Simulation summary

Formula	Space group	Case	Theory	Remark	Result
a-SiO₂ (4.1 OH/nm²)	-	C atom (in C4H12NSi; bonded to 2 H, N and C; one of 2 alike) of the adsorbed product of the step O-H* + SiH2(NEt2)2 → O-SiH2(NEt2)* + HNEt2, coverage 0.69 × 10¹⁴ cm⁻²	r2SCAN on r2SCAN+rVV10 geometries	one small patch, and a learned potential made the glass; the surface is metastable, as it has a lower form; the product may have lower forms	Bader charge of C (ground state) 0.36 e; Bader charge of C (with the core hole, counting its charge) -0.76 e; adsorbate's gain of Bader electrons with the core hole (which overstates the charge transfer) 0.08; range of the initial-state C 1s shifts over the like atoms (highest less lowest) 0.21 eV
hydroxylated monoclinic HfO₂(1̄11) surface (2.3 terminal OH/nm², 2.3 bridging OH/nm²)	-	C atom (bonded to 3 C and Ru; one of 2 alike) of intact adsorbed tricarbonyl(2,3-dimethylbutadiene)ruthenium, coverage 0.76 × 10¹⁴ cm⁻²	r2SCAN on r2SCAN+rVV10 geometries	-	Bader charge of C (ground state) -0.12 e; Bader charge of C (with the core hole, counting its charge) -1.20 e; adsorbate's gain of Bader electrons with the core hole (which overstates the charge transfer) 0.07
bare a-InGaZnO₄ surface	-	C atom (bonded to H, 2 C and Pt, and to Zn of the surface) of intact adsorbed Pt(MeCp)Me3, coverage 0.86 × 10¹⁴ cm⁻²	r2SCAN on r2SCAN+rVV10 geometries	one small patch, and a learned potential made the glass	Bader charge of C (ground state) -0.28 e; Bader charge of C (with the core hole, counting its charge) -1.28 e; adsorbate's gain of Bader electrons with the core hole (which overstates the charge transfer) 0.16
NiSi(010) (clean surface, Pnma indexing, b = shortest axis)	-	C atom (bonded to H and 2 C, and to Ni of the surface; one of 2 alike) of intact adsorbed pyridine, coverage 0.89 × 10¹⁴ cm⁻²	r2SCAN on r2SCAN+rVV10 geometries	the thin slab distorts; the surface is metastable, as it has a lower form	Bader charge of C (ground state) -0.13 e; Bader charge of C (with the core hole, counting its charge) -1.23 e; adsorbate's gain of Bader electrons with the core hole (which overstates the charge transfer) 0.79
4H-SiC	P63mc	vacancy of Si, 4H polytype, charge -4, on the Si site with 4 C at 1.88 to 1.89 Å, atom: C with 3 Si at 1.77 Å, 2.1 Å from the defect	DFT-r2SCAN	-	Bader charge of C (ground state) -2.65 e; change in the Bader charge of C (from the perfect crystal) 0.08 e
bare Ru(0001)	-	C atom (bonded to F and 2 C, and to Ru of the surface; C-F 1.38 Å, C-C 1.47 to 1.50 Å, C-surface Ru 2.15 Å) of intact adsorbed hexafluorobutadiene, coverage 0.99 per nm²	r2SCAN on r2SCAN+rVV10 geometries	-	Bader charge of C (ground state) 0.51 e; Bader charge of C (with the core hole, counting its charge) -0.43 e; adsorbate's gain of Bader electrons with the core hole (which overstates the charge transfer) 0.91
bare RuAl(110)	-	C atom (in C8H10O2Ru; bonded to 3 H and C; one of 2 alike) of reacted tricarbonyl(2,3-dimethylbutadiene)ruthenium (split into C8H10O2Ru (on Al and Ru) and CO (on Ru)), coverage 1.00 per nm²	r2SCAN on r2SCAN+rVV10 geometries	other products may be lower; a charge-transfer final state, so the main line may lie higher	Bader charge of C (with the core hole, counting its charge) -1.10 e; adsorbate's gain of Bader electrons with the core hole (which overstates the charge transfer) 0.79
α-Al₂O₃ (0001) (hydroxylated, bridging OH: 15.3 nm⁻²)	-	C atom (in C2F3O2; bonded to 2 O and C) of the adsorbed product of the step OH* + CF3COOH → O2CCF3* + H2O, coverage 0.73 × 10¹⁴ cm⁻²	r2SCAN on r2SCAN+rVV10 geometries	the product may have lower forms	Bader charge of C (ground state) 1.79 e
pristine Mo(110)	-	C atom (in C2H5Zn; bonded to 3 H and C) of the adsorbed product of the step ZnEt2 → ZnEt* + Et*, coverage 0.89 × 10¹⁴ cm⁻²	r2SCAN on r2SCAN+rVV10 geometries	the product may have lower forms; a charge-transfer final state, so the main line may lie higher	Bader charge of C (with the core hole, counting its charge) -1.10 e; adsorbate's gain of Bader electrons with the core hole (which overstates the charge transfer) 0.56
bare Si(100), with buckled dimers (p(2×2))	-	C atom (in C5H7O; bonded to 3 H and C; one of 2 alike) of reacted acetylacetone (enol) (split into C5H7O (on Si) and OH (on Si)), coverage 0.85 per nm²	r2SCAN on r2SCAN+rVV10 geometries	other products may be lower	Bader charge of C (ground state) -0.01 e; range of the initial-state C 1s shifts over the like atoms (highest less lowest) 0.09 eV
pristine W(110)	-	C atom (bonded to 2 H, C and Ru; one of 2 alike) of intact adsorbed tricarbonyl(2,3-dimethylbutadiene)ruthenium, coverage 0.88 × 10¹⁴ cm⁻²	r2SCAN on r2SCAN+rVV10 geometries	at best metastable, as a reacted form is lower	Bader charge of C (ground state) -0.17 e; Bader charge of C (with the core hole, counting its charge) -1.20 e; adsorbate's gain of Bader electrons with the core hole (which overstates the charge transfer) 0.81; range of the initial-state C 1s shifts over the like atoms (highest less lowest) 0.07 eV
bare Ir(111)	-	C atom (in CH3Cl2Si; bonded to 3 H and Si) of reacted SiMeCl3 (split into CH3Cl2Si (on Ir) and Cl (on Ir)), coverage 0.98 per nm²	r2SCAN on r2SCAN+rVV10 geometries	other products may be lower	Bader charge of C (ground state) -0.80 e; Bader charge of C (with the core hole, counting its charge) -1.42 e; adsorbate's gain of Bader electrons with the core hole (which overstates the charge transfer) 0.70
AlN(101̄0) with one NH₂ on each surface Al atom and one H on each surface N atom	-	C atom (in C2H5Al; bonded to 3 H and C) of the adsorbed product of the step N-H* + N-AlEt2* → (N)2AlEt* + C2H6 (earlier: AlEt3 monomer binds at N-H and loses Et as C2H6), coverage 1.08 × 10¹⁴ cm⁻²	r2SCAN on r2SCAN+rVV10 geometries	the product may have lower forms	Bader charge of C (ground state) 0.04 e; Bader charge of C (with the core hole, counting its charge) -1.08 e; adsorbate's gain of Bader electrons with the core hole (which overstates the charge transfer) 0.11
TiN(111) with a mixed O/OH termination (O:OH = 2:1) filling all sites of the next N layer	-	C atom (in C6H19N2Si, which has no bond to the surface; bonded to 3 H and N; C-N 1.46 Å) of reacted SiMe2(NMe2)2 (turned into C6H19N2Si (with H from the slab, with no bond to the surface)), coverage 1.08 × 10¹⁴ cm⁻²	r2SCAN on r2SCAN+rVV10 geometries	an idealized termination; other products may be lower	Bader charge of C (ground state) 0.30 e